1. amorphous oxide of Ga and Zn in the atomic ratio 1:1, Ga atom (bonded to 5 O; 3.97 Å from the defect) at an O vacancy holding two H (charge +2; as one H on metal and a hydroxyl; the missing O was bonded to 2 Ga and 1 Zn; nearest metals Ga at 1.5 Å, Zn at 2.4 Å, Ga at 2.5 Å, Zn at 3.1 Å and Zn at 3.3 Å): LAK on r2SCAN geometries (remark: such values missed their lab check; a learned potential made the glass) quadrupole coupling C_Q of ⁷¹Ga 22.2 MHz
2. first intermediate in the aqueous cleavage of the Si-O bond of Si(NH2)(OH)2-OSiH3 (a cluster model of silicon oxynitride) by HF2⁻ with NH4⁺, 3 further explicit waters, etchant at 1 mol/L, its parts already together, associative path; at this point: adduct: ωB97M-V/SMD//B3LYP-D4 Si-O Wiberg bond order (bond to the leaving group) 0.68, intrinsic atomic orbital charge on the central Si 1.90 e, intrinsic atomic orbital charge on the leaving O -1.03 e, Si-F Wiberg bond order (new bond) 0.50
3. gas-phase dissociative ionization e⁻ + Hf(NMe2)(OH)2 → Hf(OH)2 + NMe2⁺ (rearranged) + 2 e⁻: CCSD(T)//ωB97X-D3(BJ) (remark: not checked against measurements) thermochemical threshold energy at 0 K 9.43 eV
4. gaseous Ag(NH3), name: amminesilver: binary-encounter-Bethe (BEB) theory on G0W0 levels//ωB97X-D3(BJ) (remark: not checked against measurements) electron-impact ionization rate coefficient (Maxwellian electrons, kT = 2 eV) 2e-15 m³/s, electron-impact ionization rate coefficient (Maxwellian electrons, kT = 3 eV) 7.6e-15 m³/s, electron-impact ionization rate coefficient (Maxwellian electrons, kT = 5 eV) 2.8e-14 m³/s, electron-impact ionization rate coefficient (Maxwellian electrons, kT = 10 eV) 9.7e-14 m³/s
5. clean NiSi(010) slab (Miller indices referred to the Pnma cell with b shortest), surface Si atom (bonded to 4 Ni and Si, and to Hf of the adsorbate; 0.2 Å above the adsorbate-free surface's top heavy atom) beside intact adsorbed Hf(NMe2)4, surface coverage 0.44 nm⁻²: PBEsol ΔSCF on r2SCAN+rVV10 geometries (remark: its lab check passed, but had no case like this; the thin slab distorts; the surface is metastable, as it has a lower form; partly dissociated, with a bond stretched by over 18%) core-level Si 2p3/2 binding energy (from the Fermi level, calibrated to one measured line) 98.95 eV, core-level Si 2p3/2 binding-energy shift (relative to the substrate's own line) -0.82 eV
6. SiMe3Cl adsorbed on β-Si3N4(10-10) with 4.5 NH2 and 4.5 NH per nm², molecular adsorbate, areal density 0.76 nm⁻²: r2SCAN+rVV10 (remark: not checked against measurements) adsorption energy (negative if bound) -0.60 eV
7. monoclinic HfO2 (P21/c), Zr on Hf's site next to interstitial Cu, charge 0, spin 1/2, about C1 symmetry, nucleus: Zr with 7 O at 2.10 to 2.32 Å and 1 Cu at 2.55 Å, part of the defect and with the most spin: DD-PBE0 on HSE06 geometries (remark: hardly checked against measurements for such a metal; this charge is never the stable one; the orbital term is left out, and may be large; the isotropic part lacks core polarization) axial ⁹¹Zr hyperfine coupling b (A∥ = a + 2b) -13.3 MHz
8. HfZrO4 (Pc), Al on Zr's site next to interstitial H, polar orthorhombic phase, Hf and Zr in alternate (001) planes, charge -1, spin 1/2, about C1 symmetry: DD-PBE0 on HSE06 geometries (remark: this charge is never the stable one) net spin on all the Al atoms 0.00 electrons, net spin on all the H atoms 0.01 electrons, net spin on all the Hf atoms 0.15 electrons, net spin on all the O atoms 0.31 electrons, net spin on all the Zr atoms 0.53 electrons
9. bare GaAs(110) surface, surface Ga atom (bonded to 3 As, and to I of the adsorbate; 0.2 Å below the adsorbate-free surface's top heavy atom) beside reacted SiH2I2 (split into H2ISi (on As) and I (on Ga)), surface coverage 0.74 nm⁻²: HSE06 ΔSCF on r2SCAN+rVV10 geometries (remark: its lab check passed, but had no case like this; other products may be lower) core-level Ga 2p3/2 binding-energy shift (relative to the substrate's own line) 0.20 eV
10. clean Al(110), recoil ejection of Al from the surface, single MD trajectory, 5.462 eV outward normal recoil of Al (11 Al-Al surface bonds, depth 1.28 Å below the top atom), cell area 0.90 nm², 0 K: r2SCAN molecular dynamics kinetic energy of the Al along the normal (at 65.33 fs) 2.93 eV, kinetic energy of the Al along the normal (at 75.57 fs) 2.37 eV, kinetic energy of the Al along the normal (at 89.58 fs) 1.71 eV, kinetic energy of the Al along the normal (at 106.39 fs) 1.12 eV, kinetic energy of the Al along the normal (at 123.64 fs) 0.74 eV
11. short-circuited TiN(111)/Hf0.5Zr0.5O2(001)/TiN(111) capacitor with a polar Pca2_1 film and N-terminated electrodes, 8 cation planes thick, ordered alloy, rock-salt TiN strained to fit the film, abrupt single-domain model, polarization counted from cubic fluorite, with 1/2 O added for each outermost cation at its top interface: LDA on r2SCAN+rVV10 geometries (remark: not checked against measurements; an electrode reconstructed) difference between the polarities in the two interfaces' mean electron barrier (polarized up minus down) -1.23 eV, energy difference between the polarities (polarized up minus down) 1.22 J/m²
12. a Si dangling bond (backed by one Ge, one O and one Si) near the interface of HfO2/SiO2 on Si0.5Ge0.5(001) strained to Si, 0.7 Å into the Si0.5Ge0.5 from interface 1, the upper (001) face of Si0.5Ge0.5 against SiO2, total charge +1, reaction: Si-H + H in a bond of the channel → bare Si + H2: HISS (remark: one path at one site in one model; the same calculation in HSE06 missed its lab check) forward barrier 0.96 eV, reverse barrier 0.78 eV, reaction energy (final less initial state) 0.18 eV
13. the aqueous conversion of [Ce(C6H6O7)(H2O)5]²⁺ (square antiprismatic, singlet, ligand bound by 1 alcohol O and 2 carboxyl O, protonated at carboxyl O ×2) to [Ce(C6H6O7)(H2O)6]²⁺ (tricapped trigonal prismatic, singlet, ligand bound by 1 alcohol O and 2 carboxyl O, protonated at carboxyl O ×2), balanced by liquid water; ligand, in any protonation state: citrate: ωB97M-V/SMD//B3LYP-D4 with no outer waters (remark: not checked against measurements) standard Gibbs energy change at 25 °C 16.1 kJ/mol
14. Si(001)-(2×1):H surface (termination intact outside the sites involved), band of the Si-H stretch of SiH bonded to three Si (one mode per cell) at the reacting site after the step Ge2H6(g) → Ge2H5* + H* (at the two atoms of one dimer (bare Si and bare Si)), slab model with a cell area of 2.4 nm²: r2SCAN+rVV10 (remark: the product may have lower forms) harmonic wavenumber 2156 cm-1, anharmonic wavenumber (Morse estimate) 2076 cm-1, harmonic wavenumber with D in place of H 1551 cm-1
15. amorphous oxide of In and Ga in the atomic ratio 1:5, Ga atom (bonded to 4 O; 3.69 Å from the defect) at an O vacancy (charge 0; the missing O was bonded to 1 In and 2 Ga; nearest metals Ga at 1.6 Å, Ga at 2.1 Å, In at 2.2 Å, Ga at 3.0 Å and Ga at 3.3 Å): LAK on r2SCAN geometries (remark: such values missed their lab check; a learned potential made the glass; the sign means little, as η is near 1) quadrupole coupling C_Q of ⁷¹Ga 20.7 MHz
16. bare (110) surface of rutile TiO2, C atom (in C2H3O2; bonded to 3 H and C) of reacted acetic acid (split into C2H3O2 (on Ti) and H (on O)), surface coverage 0.87 nm⁻²: r2SCAN+rVV10 (remark: other products may be lower) bond length C-H 1.09 Å, bond length C-C 1.49 Å, height above the adsorbate-free surface's top heavy atom 2.8 Å
17. monoclinic HfO2 (P21/c) alloyed with Si and Ce at 3.12% and 3.12% of the metal sites, respectively, zero stress, one Hf30SiCeO64 special quasirandom structure (SQS): LDA (remark: not checked against measurements) energy relative to the polar Pca21 phase -40.4 meV per formula unit
18. single Nb-for-Al substitution in the surface plane of NiAl(110) with mixed Al/Ni termination: r2SCAN+rVV10 on rescaled rev-vdW-DF2 geometries (remark: the same calculation in rev-vdW-DF2 missed its lab check on pure metals) substitution energy (Nb taken from solid Nb, Al returned to solid Al) 1.41 eV, segregation energy (from the like site 4.2 Å deep, negative if this site is favored) -0.24 eV
19. Ge4SeS3 (P-1), Cd_Ge defect, ordered-alloy cell, site 2i, S coordination number 3, mean interatomic distance to these S atoms 2.44 Å: DD-RSH-CAM (remark: a charge may not be stable) transition level above valence band (0/-2) 1.28 eV, transition level below conduction band (0/-2) 0.29 eV
20. gaseous Y(NH2), name: amidoyttrium: binary-encounter-Bethe (BEB) theory on G0W0 levels//ωB97X-D3(BJ) (remark: not checked against measurements) total electron-impact ionization cross section at 50 eV 9.86 Å², total electron-impact ionization cross section at 70 eV 9.55 Å², total electron-impact ionization cross section at 100 eV 8.75 Å², total electron-impact ionization cross section at 200 eV 6.49 Å², total electron-impact ionization cross section at 500 eV 3.66 Å², total electron-impact ionization cross section at 1000 eV 2.18 Å²
21. In–P bond scission in InCl2(H2O)-PH2, a molecular model of InP, via acidic hydrolysis with H3O⁺ in water, 3 additional explicit water molecules, 1 M etchant, hydrolysis: ωB97M-V/SMD//B3LYP-D4 (remark: this method missed its lab check; includes the metal's uptake of water; the metal may hold too few waters) electronic energy of the first transition state relative to the separated reactants (2 H transfers) 7.9 kJ/mol
22. wurtzite GaN (P63mc), F on N's site next to F on N's site, charge +1, spin 1/2, about C1 symmetry, nucleus: F with 2 Ga at 1.88 to 2.11 Å, part of the defect, 2.91 Å from the atom with the most spin: r2SCAN on HSE06 geometries (remark: this charge is never the stable one) net spin on the atom (in its Voronoi cell) 0.029 electrons
23. vapor-phase conversion of Rh(CH2CHCH2)(CO)2 into RhH(CH2CHCH2)(CH3O)(CO)2 via CH3OH oxidative addition: PW6B95-D3(BJ)//ωB97X-D3(BJ) (remark: the same calculation in ωB97M-V missed its lab check on transition metals' reaction enthalpies; the path may end in a higher isomer of the product) reaction enthalpy at 298 K 97.8 kJ/mol
24. α-Al2O3 (R-3c), Ga_Al-Zn_Al pair, charge 0, spin 1/2, about C1 symmetry, nucleus: Zn with 5 O at 1.91 to 2.16 Å, part of the defect, 2.26 Å from the atom with the most spin: r2SCAN on HSE06 geometries (remark: HSE06, which gave the structure, may spread the hole too far; the isotropic part lacks core polarization) isotropic ⁶⁷Zn hyperfine coupling a -33.0 MHz, axial ⁶⁷Zn hyperfine coupling b (A∥ = a + 2b) 11.6 MHz
25. reaction AlH3(N(CH3)3)* → AlH3* + N(CH3)3* on Ir(111) precovered with 2.5 Me-amd per nm², 1.61 nm² cell, Me-amd: N,N'-dimethylacetamidinate: harmonic transition-state theory on optB88-vdW//rev-vdW-DF2 (remark: the same calculation in rev-vdW-DF2 missed its lab check on clean surfaces' barriers; the barrier may be too high, as the path starts above the reactants' lowest state; may be too fast, as any rise to the separated fragments isn't counted) log10 of the reaction probability per collision from the gas (300 °C, if the layer doesn't block it) 0.0
26. freestanding AlN thin film with (10-10) orientation and 6 cation layers derived from the wurtzite structure (P63mc), 3×2, bare, 1 Sc for Al per cell (92 Å²), dopants in the cation layer just beneath the outermost one: PBEsol on r2SCAN+rVV10 geometries (remark: the same calculation in r2SCAN+rVV10 missed its lab check) segregation energy from the film's middle (negative if favorable) -0.117 eV per Sc
27. gas-phase dissociation Hf(OMe)3(OSiMe3)⁻ → Hf(OMe)2(OSiMe3) + OCH3⁻: ωB97M-V//ωB97X-D3(BJ) (remark: not checked against measurements; the ion is at best metastable) dissociation energy at 0 K 3.04 eV
28. bare In0.5Ga0.5As(110), surface Ga atom (bonded to 3 As, and to S of the adsorbate; 0.6 Å below the adsorbate-free surface's top heavy atom) beside intact adsorbed H2S, coverage 0.69 per nm²: r2SCAN ΔSCF on r2SCAN+rVV10 geometries (remark: its lab check passed, but had no case like this; the alloy is an ordered stand-in) core-level Ga 2p3/2 binding-energy shift (relative to the substrate's own line) 0.08 eV, initial-state part of the Ga 2p3/2 shift (relative to the substrate's own line) -0.13 eV, final-state (screening) part of the Ga 2p3/2 shift (relative to the substrate's own line) 0.21 eV
29. Na interstitial in a-HfSiO4, q = +1, average of the lowest-energy sites of the cells: r2SCAN (remark: this method missed its lab check; a learned potential made the glass) distance from Na to its nearest atom 2.23 Å
30. elementary step CH3OH* → CH2OH* + H* on O-covered Ru(10-15) with 8.9 preadsorbed O atoms per nm², periodic surface cell of 1.35 square nanometres: harmonic transition-state theory on RPBE//rev-vdW-DF2 (remark: the layer rearranges into a higher form than its reference, and a lower one may exist; the search may have missed a lower arrangement of the layer; any barrier to entering the layer is left out) log10 of the reaction probability per collision from the gas (300 °C, if the layer doesn't block it) -9.5
31. Tb-doped monoclinic ZrO2 (P21/c) with Tb on 12.5% of cation sites and charge-compensating vacancies on 3.12% of O sites, zero stress, one Zr28Tb4O62 special quasirandom structure (SQS): r2SCAN+rVV10 monoclinic angle 98.8 degrees, volume per cation site 35.80 Å³
32. clean W(110), ordered monolayer of C6H6O (R-OH → RO* + ½ H2, R = phenyl), areal density 4.72 nm⁻², 2-molecule supercell: optB88-vdW on rev-vdW-DF2 geometries (remark: not checked against measurements; a ring has leant over, and binds through its carbons) reaction energy per molecule (from the uncoated surface and the gas, negative if favourable) -2.07 eV